Simulation summary

Sc-Co-Ni compound Sc6CoNi in Pmmm, No. 47
functional: DFT (PBEsol)
ΔEf: -0.17 eV atom⁻¹

C6H4N2Se in P2_1/c, No. 14
functional: r2SCAN+D3(BJ)
theoretical band gap: 3.53 eV

ordered In0.6Al0.4P0.4Sb0.6 in R3m, No. 160
functional: r2SCAN meta-GGA
ΔEf: -0.29 eV atom⁻¹

SiHF3 (trifluorosilane) in P6_3, No. 173, P = 8 GPa
functional: DFT-LDA
theoretical lowest direct bandgap: 8.087 eV

W2CoNiSi2 in R-3m
functional: PET-OMat-S (machine-learned potential)
B0: 186 GPa

PtHf3S4Te4 in R3m, No. 160, keeping the Re3PtS4Te4 lattice
functional: HSE06 hybrid DFT
average DOS within approximately ±0.4 eV of the Fermi level: 0.107 states/eV per atom

C14H12O8S4 in P-1, +0.5% uniaxial strain along [001]
functional: HSE06+D3(BJ)
theoretical lowest direct bandgap: 1.601 eV
hole conductivity effective mass (directional harmonic mean): 2.166 m_e

Ca-Sc-In compound CaSc2In4 in I4/mmm, No. 139
functional: PET-OMat-S (machine-learned potential)
elastic stiffness constant C44: 32.33 GPa
Poisson's ratio (Voigt–Reuss–Hill average): 0.257
aggregate compressional wave velocity VP: 4.064 km s⁻¹
transverse elastic wave velocity in the polycrystal: 2.322 km s⁻¹
Debye temperature from elastic wave velocities: 262.0 K